| Compound | Symmetry | System | Method | Remark | Result |
|---|---|---|---|---|---|
| beta-TiBr3 | P63/mcm | - | r2SCAN+rVV10 | - | net magnetization 0.0 μ_B/atom |
| cubic double perovskite Ba2CaMoO6 | - | - | the study of doping limits (r2SCAN, against HSE06's band edges) | - | n-type pinning energy below the CBM -0.85 eV |
| palladium dioxide | Pa-3, #205 | (1 1 1) slab, slab: large | r²SCAN | - | adsorption energy of OOH calculated with the r²SCAN functional 3.98 eV |
| CsTiW3Si8N16 | P-6m2, #187 | - | r²SCAN | - | ρ 5.25 g/cm3; formation energy with respect to competing phases -1 meV per atom; cohesive energy per atom 6.10 eV per atom; electronic density of states at the Fermi level N(EF) 0.14 per eV per atom |
| ZrTe2O8 | C2/m, #12 | - | r²SCAN | - | net magnetization 0.0 μ_B/atom |
| RbBa4Nb13O22 | I4mm, #107 | - | r²SCAN | - | weighted surface energy of the Wulff shape 0.65 J m⁻²; flatness of the equilibrium crystal habit 3.91; E_form (5 nm NP) -2.586 eV per atom |
| cadmium telluride | Pm-3n, #223 | - | r2SCAN+rVV10 | - | net magnetization 0.0 μ_B/atom |
| TaNb2Ni9 | I4/mmm, #139 | (1 1 0) slab, NM calculation | r²SCAN | - | γ_surf 2.8 J m⁻² |
| NaGdO2 | I41/amd, #141 | ion: H, by: interstitial, directions: 3 | a search for hops corrected in HSE06 (with a learned potential, which alone relaxed some or all structures) | here with no correction for the supercell's size | HSE06 3D percolation barrier for interstitial H migration 0.94 eV |
| CuHg2Te2I | Cmc21, #36 | - | r2SCAN+rVV10 | - | incompressibility 35 GPa |
| KBa5(BO3)3Te | I4/mcm, #140 | - | HSE06 | - | calculated smallest direct gap 2.25 eV; ρ 4.91 g/cm3 |
| PbMg8Si7F48 | R-3, #148 | - | r²SCAN | - | formation energy from the elements -3.5 eV per atom |
| Ca2ZrO4 | Pbam, #55 | (1 1 1) slab | r²SCAN | on (111), next to Ca and O | H2 dissociation barrier starting from the gas-phase molecule at the r2SCAN level 0.06 eV; ΔE‡_diss(H2*, r²SCAN) 0.21 eV; r2SCAN transition-state energy for H2 dissociation 0.06 eV; H2 dissociated-state energy with the fragments next to each other (r2SCAN meta-GGA) -0.21 eV |
| zinc titanium nitride | Pna21, #33 | (1 0 0) slab | r²SCAN | - | γ_surf 1.7 J m⁻² |
| Pr2SeS2 | Pnma, #62 | start: r²SCAN, carriers: electrons | G0W0@r2SCAN | without spin-orbit coupling | G0W0 electron effective mass along the lightest direction 0.37 m_e; G0W0 electron effective mass along the heaviest direction 0.40 m_e; assured DOS mass md* for electrons from G₀W₀ 0.38 m_e; G0W0 Fermi surface complexity factor for electrons 1; assured Fermi surface complexity factor for electrons from G0W0 1 |
| Pd2CuGa | I4/mmm, #139 | - | r²SCAN | - | calculated energy band gap 0.0 eV |
| Rh4AuSb12 | Im-3 | (310) surface | r²SCAN | perhaps lowered by a distortion | γ_surf 0.8 J m⁻² |
| barium nitridoborate | P212121, #19 | (1 0 2) slab | r²SCAN | - | γ_surf 0.6 J m⁻² |
| CsNa2Li9Si12O30 | P-1, #2 | - | r2SCAN+rVV10 | - | ρ 2.51 g/cm3; cohesive energy per atom 5.78 eV per atom |
| Ni3Ga3Al | R3m | (01-15) surface | RPBE | - | energy of hydrogen adsorption with the revised Perdew–Burke–Ernzerhof (RPBE) functional -0.23 eV |
| Y6In2O | Fm-3m, #225 | - | r²SCAN | the magnetic order is undecided | net magnetization 0.4 μ_B/atom |
| CuGe2N3 | Cmc21 | (100) surface | r²SCAN | may be polar | γ_surf 1.6 J m⁻² |
| PbSb2(PO4)2(P2O7)2 | R-3, #148 | - | HSE06 | - | calculated smallest direct gap 2.32 eV; bandgap calculated with spin–orbit coupling (SOC) 2.19 eV |
| Ta2Ru4SnGe | P-3m1 | - | r²SCAN | - | formation energy from the elements -0.1 eV per atom |